Calculated properties

monoclinic Fe2GaMnO12Y4 [P2_1/c] | hybrid DFT (HSE06) | calculated band gap 2.7 eV
LaCo4Al [Cmmm], (201) surface | DFT (r2SCAN) | surface energy 1.6 J/m2
triclinic AuGaO4Zr [P-1] | DFT (r2SCAN) | density 7.78 g/cm³ | energy above competing phases 95 meV/atom | cohesive energy 5.60 eV/atom
Mg3(BO3)(CO3)(OH) [Cm] | hybrid DFT (HSE06) | magnetic moment 0.0 μB/atom
orthorhombic ordered Cs3Te0.5S0.5 [Imm2] | hybrid DFT (HSE06) | calculated band gap 0.0 eV
tetragonal CrF6Sr2 [P4/mbm] | r2SCAN+U | magnetic moment 0.0 μB/atom
Fe2HfSe4 [R-3m] | r2SCAN+rVV10 | volume 23 Å³/atom
monoclinic O2V [P2_1/c] | r2SCAN+U | largest atomic moment 0.80 μB | magnetisation 0.35 T | lead of parallel spins over the best other order 15 meV per magnetic atom
rhombohedral Hf3N3Y [R-3m] | DFT (r2SCAN) | formation energy -1.7 eV/atom
monoclinic CaIr2O5 [Pm] | DFT (r2SCAN) | density 9.26 g/cm³ | energy above competing phases 92 meV/atom | cohesive energy 5.27 eV/atom
orthorhombic F2Ru3Se5 [Pca2_1] | r2SCAN+rVV10 | formation energy -0.8 eV/atom
orthorhombic LuN3Tc [Pnma] | DFT (r2SCAN) | formation energy -0.7 eV/atom
B6S [Pmna] | the RPA on formation and cohesion (on r2SCAN's orbitals) | formation energy by the RPA -0.32 eV per atom | cohesive energy by the RPA 5.51 eV per atom
monoclinic Si2VW [P2_1] | DFT (r2SCAN) | volume 14 Å³/atom
hexagonal Ba2MoN2 [P6_3/m] | r2SCAN+rVV10 (remark: the magnetic order is undecided) | magnetic moment 0.0 μB/atom
tetragonal P2SZn4 [P4_2/nmc] | hybrid DFT (HSE06) | calculated least direct gap 1.81 eV
monoclinic Mn3O8Si [C2/m] | r2SCAN+U | calculated least direct gap 1.15 eV
Dy2MoO5 [P2/m] | DFT (r2SCAN) | formation energy -3.3 eV/atom
monoclinic Cu3O5V [P2/m] | r2SCAN+U | density 5.67 g/cm³ | energy above competing phases 56 meV/atom | states at Fermi level 0.04 per eV per atom
NiCo2F8 [P1] | r2SCAN+U | largest atomic moment 3.10 μB | magnetisation 0.00 T | lead of parallel spins over the best other order -121 meV per magnetic atom
trigonal Au5La3Si2 [P3m1] | DFT (r2SCAN) | density 10.42 g/cm³ | energy above competing phases 64 meV/atom | cohesive energy 4.63 eV/atom | states at Fermi level 0.41 per eV per atom
monoclinic Cu3NbO4 [P2/c] | DFT (r2SCAN) | calculated band gap 1.1 eV
monoclinic Rb2Sb2Te5Zn [C2/m] | HSEsol | magnetic moment 0.0 μB/atom
monoclinic NaSi2W [P2_1/c] | DFT (r2SCAN) | magnetic moment 0.0 μB/atom
triclinic Ag4P3 [P-1] | r2SCAN+rVV10 | density 6.92 g/cm³ | energy above competing phases 38 meV/atom | cohesive energy 3.32 eV/atom | states at Fermi level 0.14 per eV per atom
AgInO(AsO4) [P-1] | r2SCAN+rVV10 | density 6.15 g/cm³ | energy above competing phases 56 meV/atom | cohesive energy 4.13 eV/atom | states at Fermi level 0.10 per eV per atom
Pd3Cu4Ag [Im-3m] | DFT (r2SCAN) | density 10.52 g/cm³ | energy above competing phases 12 meV/atom | cohesive energy 3.94 eV/atom | states at Fermi level 0.23 per eV per atom
YRhS3 [Pnma] | r2SCAN+rVV10 | volume 18 Å³/atom
tetragonal Al3Co2Pd3Zn [I4mm], double counting: fixed, bands: pbesol, kelvin: 600 | PBEsol+DMFT at 600 K with a fixed double counting, paramagnetic | paramagnet's gap by DMFT 0.0 eV | mass enhancement by DMFT 2.64 | electronic heat capacity coefficient γ by DMFT, per formula unit 68.5 mJ/(mol K²) | paramagnet's largest lasting local moment along one axis by DMFT 0.97 μB | largest instantaneous local moment along one axis by DMFT 1.60 μB
orthorhombic Ag2AsIn [Amm2] | r2SCAN+rVV10 | volume 22 Å³/atom
HgZnSe2 [R3m] | derived from AFQMC on cohesion (with the RPA's size correction) | correlation contribution to the cohesive energy 1.15 eV per atom
beta-O3Te | diffusion Monte Carlo on cohesion (with LDA's fixed nodes, against r2SCAN+rVV10) | correction by diffusion Monte Carlo to the cohesive energy -0.54 eV per atom